Simulation summary

We ran r2SCAN on In$_{4}$P$_{3}$As (P3m1, no. 156) (+2.4% uniaxial strain along [0001], other dimensions held) and found that its min. optical phonon freq. at Γ (imag. as negative) is 41.70 cm-1.